Computed values

r2SCAN+rVV10 gives triclinic C14H24Br3CoN4 (P-1) a mean electron mass of 4.90 electron masses.

r2SCAN+rVV10 gives Rb4Ca3Cl10 (I4/mmm) a mean electron mass of 0.47 electron masses.

r2SCAN meta-GGA predicts that tetragonal ZnSnSi4O10 (P4/ncc) has a mean electron mass of 7.30 electron masses.

r2SCAN+rVV10 predicts that C12H15ClN2OS (P-1) has a mean electron mass of 15.00 electron masses.

r2SCAN+rVV10 predicts that DyErO2Br2 (P4mm) has a mean electron mass of 0.56 electron masses.

r2SCAN meta-GGA predicts that TlPdGaF6 (P312) has a mean electron mass of 32.00 electron masses.

r2SCAN+rVV10 predicts that orthorhombic C15H6CuN7S (Pmn2_1) has a mean electron mass of 3.80 electron masses.

r2SCAN meta-GGA gives orthorhombic Sr2MnCrN4 (Pmmn) a mean electron mass of 1.50 electron masses.

r2SCAN meta-GGA predicts that orthorhombic niobium dioxyfluoride (NbO2F) (Imma) has a mean electron mass of 0.74 electron masses.

r2SCAN meta-GGA gives monoclinic Cs2CdThO4 (P2/m) a mean electron mass of 0.38 electron masses.

r2SCAN+rVV10 gives K3TiCl7 (Cm) a mean electron mass of 11.00 electron masses.

r2SCAN+rVV10 predicts that rhombohedral NaBa3US6 (R-3c) has a mean electron mass of 4.20 electron masses.

r2SCAN meta-GGA predicts that Li3Sc3USe8 (R-3m) has a mean electron mass of 2.70 electron masses.

r2SCAN meta-GGA gives orthorhombic Y2MnN3 (Immm) a mean electron mass of 0.85 electron masses.

r2SCAN meta-GGA gives monoclinic AcCO (C2/m) a mean electron mass of 1.90 electron masses.

r2SCAN+rVV10 gives tetragonal RbMgBrCl2 (P4/mmm) a mean electron mass of 0.36 electron masses.

r2SCAN+U gives monoclinic CrTiF5 (C2/m) a mean electron mass of 8.90 electron masses.

r2SCAN meta-GGA gives monoclinic LiSr2PuO6 (P2_1/c) a mean electron mass of 26.00 electron masses.

r2SCAN meta-GGA predicts that monoclinic Na3Li(CO3)2 (C2/m) has a mean electron mass of 0.68 electron masses.

r2SCAN meta-GGA predicts that RbCuO (I4/mmm) has a mean electron mass of 0.55 electron masses.

r2SCAN meta-GGA predicts that tetragonal BeMnGa4Se8 (P-4) has a mean electron mass of 0.42 electron masses.

r2SCAN+rVV10 predicts that Na3YBi2Se6 (C2/m) has a mean electron mass of 0.49 electron masses.

r2SCAN meta-GGA predicts that triclinic Cs2Li2GeO4 (P-1) has a mean electron mass of 0.44 electron masses.

r2SCAN meta-GGA predicts that Rb2KF3 (Immm) has a mean electron mass of 0.51 electron masses.

r2SCAN meta-GGA gives Ag2CdF4 (Cmmm) a mean electron mass of 0.50 electron masses.

r2SCAN meta-GGA predicts that orthorhombic RbSr(BH4)3 (Pna2_1) has a mean electron mass of 0.94 electron masses.

r2SCAN meta-GGA gives orthorhombic Cu3NbTe2S2 (Cmm2) a mean electron mass of 1.10 electron masses.

r2SCAN+rVV10 gives Na2AgSbCl6 (R3) a mean electron mass of 0.94 electron masses.

r2SCAN+rVV10 gives orthorhombic ordered La2Se0.5S2.5 (Immm) a mean electron mass of 0.50 electron masses.

r2SCAN+rVV10 predicts that Sc(HCO2)3 (R-3c) has a mean electron mass of 1.60 electron masses.

r2SCAN+U predicts that monoclinic Ca2CrTiO6 (P2_1/c) has a mean electron mass of 13.00 electron masses.

r2SCAN+rVV10 gives triclinic C17H15N5O2 (P1) a mean electron mass of 6.50 electron masses.